Computed values

* one Au atom adsorbed on the Cu(111) slab with an applied equibiaxial tensile strain of 3%: r2SCAN+rVV10 (remark: not checked against measurements) adatom migration barrier for hopping in the most favorable direction 0.075 eV